According to r2SCAN+rVV10, Im-3m Nb(110) on P41212 MgAs4(100) has a shortest distance across of 2.54 Å and an interface dipole of 0.399 eV.